Calculated properties

r2SCAN+rVV10 gives MoCl5 adsorbed on a full inhibitor layer of acetic acid (bound by AcOH + OH* → C2H3O2* + H2O; 3.4 per nm²), less one molecule per cell, on amorphous SiO<sub>2</sub> with 4.1 OH/nm² (cell footprint 1.45 nm²) (remark: one patch of a glass that a learned potential made; the slab has a lower form) a minimum Mo(molecule)–O(inhibitor) distance of 2.14 Å, a z(Mo, precursor) − z(top heavy atom, undisturbed layer) of 0.5 Å and a sum of the Bader net atomic charges over the adsorbed molecule of -0.11 e.